* C12H8N2O9P2VZn2 (space group P-1): r²SCAN+rVV10 cell volume per atom 10.6 Å^3/atom
* strontium pyrovanadate (space group P-1): r2SCAN bulk/shear modulus ratio 2.06, longitudinal speed of sound 5.53 km/s, transverse acoustic velocity 3.00 km/s, Debye velocity 3.35 km/s, TD 410 K, theoretical minimum κL 1.1 W/m·K
* HeAs2O3 (space group Fd-3m): r²SCAN+rVV10 nearest-neighbour bond length d(As–O) 1.80 Å, nearest-neighbour bond length d(He–O) 3.00 Å
* Cs4Rb3NaCl8 (space group R-3m): r²SCAN+rVV10 Bader volume averaged over Cs sites 39.3 Å3, Bader volume averaged over Rb sites 28.4 Å3, Bader volume averaged over Na sites 11.3 Å3, Bader volume averaged over Cl sites 39.7 Å3
* NpAgRbBr6 (space group P-31c): r²SCAN+U magnetization M 0.33 μ_B/atom
* FeTiZr (space group Imma): r2SCAN real part of the dielectric function at 633 nm -1.4, ε″(633 nm) 28
* MoO2Te (space group P-1): r²SCAN+U Mo-site Vzz 5.71 ×10²¹ V/m², EFG asymmetry (Mo) 0.17, magnitude of the Mo quadrupole coupling constant 3.04 MHz, max. NQR freq. (Mo) 0.905 MHz, O-site Vzz 3.46 ×10²¹ V/m², EFG asymmetry (O) 0.19
* Rh6CrSc (space group P4/mmm): r2SCAN ρλ figure of merit along the worst transport axis 12.8 ×10⁻¹⁶ Ω m²
* AlAuNiZr (space group P6_3mc): r2SCAN mean Bader effective charge QB of Zr 1.73 e, mean Bader effective charge QB of Ni -1.26 e, mean Bader effective charge QB of Au -2.05 e, mean Bader effective charge QB of Al 1.58 e
* CuAlGeS4 (space group I-4): r2SCAN electron occupation of the 3d subshell per copper atom 9.8, copper 3d band centre (filled states only, valence band top at zero) -1.18 eV, electron occupation of the 3p subshell per aluminum atom 1.6, electron occupation of the 4s subshell per germanium atom 1.2, germanium 4s band centre (filled states only, valence band top at zero) -10.34 eV, electron occupation of the 4p subshell per germanium atom 2.2
* Cu2Pt (space group C2/m): r2SCAN imaginary part of the interband dielectric function at 0.5 eV 55, imaginary part of the interband dielectric function at 0.75 eV 33, imaginary part of the interband dielectric function at 1 eV 28, imaginary part of the interband dielectric function at 1.25 eV 26, imaginary part of the interband dielectric function at 1.5 eV 25, imaginary part of the interband dielectric function at 2 eV 21
* Ca2SrAs2 (space group P-3m1): r²SCAN+rVV10 elastic constant C11 76.0 GPa, elastic constant C12 33.2 GPa, elastic constant C13 28.6 GPa, elastic constant C33 48.9 GPa, elastic constant C44 34.0 GPa, elastic constant C14 -5.1 GPa